Calculated properties

LiZn [No. 227]
functional: DFT-LDA
lattice parameter a: 5.949 Å
crystallographic density D_x: 4.564 g/cm3
mean nearest-neighbor separation: 2.576 Å
shortest Zn–X distance (X any atom): 2.576 Å
experiment: a = 6.222 Å (NaTl type (B32))

IrO2 [P42/mnm], -2% uniaxial strain along [001]
functional: r2SCAN meta-GGA
density of states within about 0.2 eV of the Fermi energy: 0.475 states/eV per atom
energy difference ΔE with respect to the unstrained lattice: 6.817 meV per atom
uniaxial stress σ (positive in tension): -10.12 GPa